Computed values

| formula | functional | remark | result |
|---|---|---|---|
| melt-quenched amorphous SnZnInGaOx (Sn:Zn:In:Ga = 45:26:18:11) | r²SCAN | a learned potential made the glass | total dielectric constant (electronic + ionic) 14.7 |
| melt-quenched amorphous Ge–As–Te (35 at.% Ge, 17 at.% As and 48 at.% Te) | r2SCAN+rVV10 | a learned potential made the glass | volumetric mass density 5.354 g/cm^3; Young modulus 25.6 GPa; average coordination number Z 2.87; average bond length 2.632 angstrom; formation energy per atom 0.0680 eV/atom |
| melt-quenched amorphous HfYAlTiOx (Hf:Y:Al:Ti = 54:24:11:11) | r2SCAN with HSE06's shift | a learned potential made the glass | calculated Tauc band gap 4.22 eV; refractive index at a wavelength of 633 nm 2.062 |
| melt-quenched amorphous SiAlYOx (Si:Al:Y = 63:30:7) | HSE | a learned potential made the glass | calculated band gap including tail states 5.83 eV |
| amorphous Si64Al22B14 oxynitride with 5% N | r²SCAN | a learned potential made the glass | total dielectric constant (electronic + ionic) 4.33 |
| melt-quenched amorphous ZrZnHfTeOx (Zr:Zn:Hf:Te = 25:14:6:55) | r2SCAN with HSE06's shift | a learned potential made the glass | calculated Tauc band gap 3.94 eV; refractive index at a wavelength of 633 nm 2.107 |
| melt-quenched amorphous Sb–Se–S (7 at.% Sb, 37 at.% Se and 56 at.% S) | r²SCAN | a learned potential made the glass | total dielectric constant (electronic + ionic) 6.68 |
| melt-quenched amorphous Si2C3NH4 (mass density 2.137 g cm⁻³) | r²SCAN | a learned potential made the glass | total dielectric constant (electronic + ionic) 6.49 |
| a-Ni–Ir–Ta (67 at.% Ni, 22 at.% Ir and 11 at.% Ta) | r²SCAN | a learned potential made the glass | volumetric mass density 13.69 g/cm^3; average coordination number Z 12.0; average bond length 2.572 angstrom; formation energy per atom -0.0336 eV/atom |
| amorphous Si80B20 oxynitride with 34% N | r²SCAN | a learned potential made the glass | total dielectric constant (electronic + ionic) 4.65 |
| melt-quenched amorphous Zn/Sn-doped In2O3 (11 cation % Zn and 8 cation % Sn) | r²SCAN | a learned potential made the glass | total dielectric constant (electronic + ionic) 16.6 |
| amorphous Co90Y10 | r²SCAN | a learned potential made the glass | volumetric mass density 8.106 g/cm^3; average coordination number Z 12.4; average bond length 2.610 angstrom; formation energy per atom 0.0528 eV/atom |
| melt-quenched amorphous Sb–Te–Se (10 at.% Sb, 85 at.% Te and 5 at.% Se) | r2SCAN+rVV10 | a learned potential made the glass | volumetric mass density 5.726 g/cm^3; Young modulus 19.0 GPa; average coordination number Z 2.35; average bond length 2.841 angstrom; formation energy per atom 0.0876 eV/atom |
| amorphous Ge46Se54 | r2SCAN with HSE06's shift | a learned potential made the glass | refractive index at a wavelength of 1550 nm 3.216 |
| a-W–Ti–Cu–Al (43 at.% W, 24 at.% Ti, 19 at.% Cu and 14 at.% Al) | r²SCAN | a learned potential made the glass | volumetric mass density 11.42 g/cm^3; average coordination number Z 12.5; average bond length 2.808 angstrom; formation energy per atom 0.154 eV/atom |
| a-Zr–Ni–Si (55 at.% Zr, 7 at.% Ni and 38 at.% Si) | r²SCAN | a learned potential made the glass | volumetric mass density 5.801 g/cm^3; average coordination number Z 11.7; average bond length 2.973 angstrom; formation energy per atom -0.626 eV/atom |
| amorphous Sn56Zn23In21 oxide | r2SCAN with HSE06's shift | a learned potential made the glass | calculated Tauc band gap 2.17 eV; refractive index at a wavelength of 633 nm 2.095 |
| melt-quenched amorphous Al-Y-O (cation ratio Al:Y = 85:15) | r2SCAN with HSE06's shift | a learned potential made the glass | calculated Tauc band gap 5.86 eV; refractive index at a wavelength of 633 nm 1.727 |
| amorphous Si59Na21P13Ge7 oxide | r2SCAN with HSE06's shift | a learned potential made the glass | calculated Tauc band gap 6.05 eV; refractive index at a wavelength of 633 nm 1.481 |
| melt-quenched amorphous Ge–Sb–Te (24 at.% Ge, 20 at.% Sb and 56 at.% Te) | r²SCAN | a learned potential made the glass | total dielectric constant (electronic + ionic) 36.7 |
| melt-quenched amorphous silicon tantalum oxide (Ta/(Si+Ta) = 0.23) | HSE | a learned potential made the glass | calculated band gap including tail states 5.43 eV |
| melt-quenched amorphous Ge–Sb–Se (14 at.% Ge, 22 at.% Sb and 64 at.% Se) | r²SCAN | a learned potential made the glass | total dielectric constant (electronic + ionic) 15.2 |
| melt-quenched amorphous HfZrLuOx (Hf:Zr:Lu = 66:20:14) | r2SCAN with HSE06's shift | a learned potential made the glass | calculated Tauc band gap 5.31 eV; refractive index at a wavelength of 633 nm 2.102 |
| melt-quenched amorphous Ge–As–Se (32 at.% Ge, 5 at.% As and 63 at.% Se) | r2SCAN with HSE06's shift | a learned potential made the glass | refractive index at a wavelength of 1550 nm 2.579 |
| melt-quenched amorphous As–Sb–Te–Se (32 at.% As, 18 at.% Sb, 32 at.% Te and 18 at.% Se) | r2SCAN+rVV10 | a learned potential made the glass | volumetric mass density 5.362 g/cm^3; Young modulus 20.8 GPa; average coordination number Z 2.57; average bond length 2.654 angstrom; formation energy per atom 0.0234 eV/atom |
| amorphous Ti75Ta15Al10 oxide | r²SCAN | a learned potential made the glass | total dielectric constant (electronic + ionic) 27.9 |
| melt-quenched amorphous MgAlSiTaOx (Mg:Al:Si:Ta = 50:30:10:10) | r²SCAN | a learned potential made the glass | formation energy per atom -2.961 eV/atom |
| amorphous As39Sb26Se35 | r2SCAN with HSE06's shift | a learned potential made the glass; this method failed a lab check: Tauc gap, between like materials | calculated Tauc band gap 0.916 eV |
| a-Co–Hf–B (80 at.% Co, 8 at.% Hf and 12 at.% B) | r²SCAN | a learned potential made the glass | volumetric mass density 9.468 g/cm^3; average coordination number Z 12.1; average bond length 2.489 angstrom; formation energy per atom 0.00151 eV/atom |
| melt-quenched amorphous Hf-Mg-O-N (cation ratio Hf:Mg = 53:47, N/(N+O) = 0.15) | r2SCAN+rVV10 | a learned potential made the glass | volumetric mass density 7.114 g/cm^3; Young modulus 132 GPa; mean cation coordination number 5.39; average bond length 2.074 angstrom; formation energy per atom -3.07 eV/atom |
| melt-quenched amorphous TaGaLaOx (Ta:Ga:La = 57:34:9) | r2SCAN with HSE06's shift | a learned potential made the glass | calculated Tauc band gap 4.97 eV; refractive index at a wavelength of 633 nm 1.985 |
| melt-quenched amorphous SiAlYOx (Si:Al:Y = 50:25:25) | r2SCAN with HSE06's shift | a learned potential made the glass | calculated Tauc band gap 6.41 eV; refractive index at a wavelength of 633 nm 1.654 |